First-principles data

Sc₂PdPtZn in Cm, #8
functional: AM05
remark: doubtful: it includes the strain energy of another functional's geometry
mixing energy relative to Sc₂Pd₂Zn and Sc₂Pt₂Zn in the Immm structure: -6.67 meV per atom